{"formula": "MnGa2TeSe3", "sg": "P1", "xc": "r2SCAN+rVV10", "mean field temperature [K]": 25, "Curie Weiss temperature [K]": -48}
{"formula": "IrZnB", "sg": "P21/m", "xc": "r2SCAN", "mean interband ε2 from 800 to 2500 nm": 11}
{"formula": "IrLaSbO", "sg": "P4/nmm", "xc": "r2SCAN", "interband ε2 (0.5 eV)": 0.31, "interband ε2 (0.75 eV)": 3.2, "interband ε2 (1 eV)": 6.4, "interband ε2 (1.25 eV)": 8.5, "interband ε2 (1.5 eV)": 6.9, "interband ε2 (2 eV)": 12}
{"formula": "Al₂AuPtZr₂", "sg": "P6̄m2", "xc": "r2SCAN", "field gradient Vzz (Zr) [×10²¹ V/m²]": -8.36, "field gradient's asymmetry (Zr)": 0.00, "quadrupole coupling size (Zr) [MHz]": 35.6, "highest NQR line (Zr) [MHz]": 10.7}